First-principles data

| crystal | space group | method | energy above hull [meV/atom] | cohesive energy [eV/atom] | density [g/cm³] | formation energy with spin-orbit coupling [eV/atom] |
|---|---|---|---|---|---|---|
| AuSb2Xe2F12 | P-1 | r2SCAN+rVV10 | 0.0 | 3.14 | 5.17 | -1.954 |